compound & symmetry & method & result \\
\hline
LiAg4F5 & I4 & r2SCAN + spin-orbit coupling & VB spin splitting 0.00 meV; conduction-band spin splitting 0.00 meV \\
SrCa$_{3}$(CO$_{3}$)$_{4}$ & R32 & r2SCAN + spin-orbit coupling & VB spin splitting 0.00 meV; conduction-band spin splitting 0.00 meV \\
Mg$_{4}$As$_{2}$O & I4/mmm & r2SCAN + spin-orbit coupling & VB spin splitting 0.00 meV; valence-band spin-splitting coefficient α 0.00 eV Å; conduction-band spin splitting 0.00 meV; spin-splitting strength α in the conduction band 0.00 eV Å \\
BaYInO4 & P21/c & r2SCAN + spin-orbit coupling & VB spin splitting 0.00 meV; valence-band spin-splitting coefficient α 0.00 eV Å; conduction-band spin splitting 0.00 meV; spin-splitting strength α in the conduction band 0.00 eV Å \\
SrCa$_{3}$F$_{8}$ & Pm$\bar{3}$m & r2SCAN + spin-orbit coupling & VB spin splitting 0.00 meV; valence-band spin-splitting coefficient α 0.00 eV Å; conduction-band spin splitting 0.00 meV; spin-splitting strength α in the conduction band 0.00 eV Å \\
C$_{9}$H$_{9}$Br$_{2}$CuN$_{2}$ & C2/m & r2SCAN + spin-orbit coupling & VB spin splitting 0.00 meV; valence-band spin-splitting coefficient α 0.00 eV Å; conduction-band spin splitting 0.00 meV; spin-splitting strength α in the conduction band 0.00 eV Å \\
Cs$_{2}$AgCl$_{7}$ & I4/mmm & r2SCAN + spin-orbit coupling & VB spin splitting 0.00 meV; valence-band spin-splitting coefficient α 0.00 eV Å; conduction-band spin splitting 0.00 meV; spin-splitting strength α in the conduction band 0.00 eV Å \\
GeSi$_{7}$O$_{16}$ & P3$_{1}$21 & r2SCAN + spin-orbit coupling & VB spin splitting 0.00 meV; conduction-band spin splitting 0.00 meV \\
CsSnI2Cl & Cm & r2SCAN + spin-orbit coupling & VB spin splitting 43 meV; valence-band spin-splitting coefficient α 2.4 eV Å; conduction-band spin splitting 100 meV; spin-splitting strength α in the conduction band 2.8 eV Å \\
Fr3KPo2 & P-4m2 & r2SCAN + spin-orbit coupling & VB spin splitting 7 meV; valence-band spin-splitting coefficient α 0.09 eV Å; conduction-band spin splitting 0.00 meV \\
NaFr$_2$SbCl$_6$ & Fm$\bar{3}$m, no. 225 & r2SCAN + spin-orbit coupling & VB spin splitting 0.00 meV; valence-band spin-splitting coefficient α 0.00 eV Å; conduction-band spin splitting 0.00 meV; spin-splitting strength α in the conduction band 0.00 eV Å \\
InGeSe$_{3}$ & P$\bar{3}$1m & r2SCAN + spin-orbit coupling & VB spin splitting 0.00 meV; valence-band spin-splitting coefficient α 0.00 eV Å; conduction-band spin splitting 0.00 meV; spin-splitting strength α in the conduction band 0.00 eV Å \\
BaGeB2S6 & P1 & r2SCAN + spin-orbit coupling & VB spin splitting 11 meV; conduction-band spin splitting 5 meV \\
CsSrGaS3 & Cmcm & r2SCAN + spin-orbit coupling & VB spin splitting 0.00 meV; valence-band spin-splitting coefficient α 0.00 eV Å; conduction-band spin splitting 0.00 meV; spin-splitting strength α in the conduction band 0.00 eV Å \\
Ba$_{2}$Ca$_{2}$BiAsO & I4mm & r2SCAN + spin-orbit coupling & VB spin splitting 0.00 meV; valence-band spin-splitting coefficient α 0.14 eV Å; conduction-band spin splitting 0.00 meV; spin-splitting strength α in the conduction band 0.14 eV Å \\
SrBi6O4(PO4)4 & P-1 & r2SCAN + spin-orbit coupling & VB spin splitting 0.00 meV; valence-band spin-splitting coefficient α 0.00 eV Å; conduction-band spin splitting 0.00 meV; spin-splitting strength α in the conduction band 0.00 eV Å \\
RbCu$_{2}$I$_{3}$ & Pnma & r2SCAN + spin-orbit coupling & VB spin splitting 0.00 meV; valence-band spin-splitting coefficient α 0.00 eV Å; conduction-band spin splitting 0.00 meV; spin-splitting strength α in the conduction band 0.00 eV Å \\
B$_{3}$AsO$_{6}$ & C2 & r2SCAN + spin-orbit coupling & VB spin splitting 3 meV; conduction-band spin splitting 18 meV; spin-splitting strength α in the conduction band 0.13 eV Å \\
HF & Cmcm & r2SCAN + spin-orbit coupling & VB spin splitting 0.00 meV; valence-band spin-splitting coefficient α 0.00 eV Å; conduction-band spin splitting 0.00 meV; spin-splitting strength α in the conduction band 0.00 eV Å \\
C14H14F6N2O6S2 & P-1 & r2SCAN + spin-orbit coupling & VB spin splitting 0.00 meV; valence-band spin-splitting coefficient α 0.00 eV Å; conduction-band spin splitting 0.00 meV; spin-splitting strength α in the conduction band 0.00 eV Å \\
K$_{2}$Ga$_{2}$Sb$_{2}$O$_{7}$ & P$\bar{3}$m1 & r2SCAN + spin-orbit coupling & VB spin splitting 0.00 meV; valence-band spin-splitting coefficient α 0.00 eV Å; conduction-band spin splitting 0.00 meV; spin-splitting strength α in the conduction band 0.00 eV Å \\
Pb$_{2}$(AsF$_{6}$)(HF$_{2}$)F$_{2}$ & P$\bar{1}$ & r2SCAN + spin-orbit coupling & VB spin splitting 0.00 meV; valence-band spin-splitting coefficient α 0.00 eV Å; conduction-band spin splitting 0.00 meV; spin-splitting strength α in the conduction band 0.00 eV Å \\
C22H20N2O3 & P1 & r2SCAN + spin-orbit coupling & VB spin splitting 0.00 meV; conduction-band spin splitting 0.00 meV \\
Na$_{3}$Li$_{2}$NpO$_{6}$ & C2/m & r2SCAN + spin-orbit coupling & VB spin splitting 0.00 meV; valence-band spin-splitting coefficient α 0.00 eV Å; conduction-band spin splitting 0.00 meV; spin-splitting strength α in the conduction band 0.00 eV Å \\
C12H17BrO2 & P-1 & r2SCAN + spin-orbit coupling & VB spin splitting 0.00 meV; valence-band spin-splitting coefficient α 0.00 eV Å; conduction-band spin splitting 0.00 meV; spin-splitting strength α in the conduction band 0.00 eV Å \\
Cs$_{2}$AgSc$_{3}$F$_{12}$ & R$\bar{3}$m & r2SCAN + spin-orbit coupling & VB spin splitting 0.00 meV; valence-band spin-splitting coefficient α 0.00 eV Å; conduction-band spin splitting 0.00 meV; spin-splitting strength α in the conduction band 0.00 eV Å \\
C$_{13}$H$_{9}$ClN$_{2}$O$_{4}$ & P$\bar{1}$ & r2SCAN + spin-orbit coupling & VB spin splitting 0.00 meV; valence-band spin-splitting coefficient α 0.00 eV Å; conduction-band spin splitting 0.00 meV; spin-splitting strength α in the conduction band 0.00 eV Å \\
KLiWO4·H2O & Pbca & r2SCAN + spin-orbit coupling & VB spin splitting 0.00 meV; valence-band spin-splitting coefficient α 0.00 eV Å; conduction-band spin splitting 0.00 meV; spin-splitting strength α in the conduction band 0.00 eV Å \\
LiH$_{2}$SI & Pmma & r2SCAN + spin-orbit coupling & VB spin splitting 0.00 meV; valence-band spin-splitting coefficient α 0.00 eV Å; conduction-band spin splitting 0.00 meV; spin-splitting strength α in the conduction band 0.00 eV Å \\
C$_{8}$H$_{15}$ClFNO$_{4}$ & P$\bar{1}$ & r2SCAN + spin-orbit coupling & VB spin splitting 0.00 meV; valence-band spin-splitting coefficient α 0.00 eV Å; conduction-band spin splitting 0.00 meV; spin-splitting strength α in the conduction band 0.00 eV Å \\
BaSrAuN & Cmcm & r2SCAN + spin-orbit coupling & VB spin splitting 0.00 meV; valence-band spin-splitting coefficient α 0.00 eV Å; conduction-band spin splitting 0.00 meV; spin-splitting strength α in the conduction band 0.00 eV Å \\
C$_{26}$H$_{30}$N$_{8}$NiS$_{4}$ & P$\bar{1}$ & r2SCAN + spin-orbit coupling & VB spin splitting 0.00 meV; valence-band spin-splitting coefficient α 0.00 eV Å; conduction-band spin splitting 0.00 meV; spin-splitting strength α in the conduction band 0.00 eV Å \\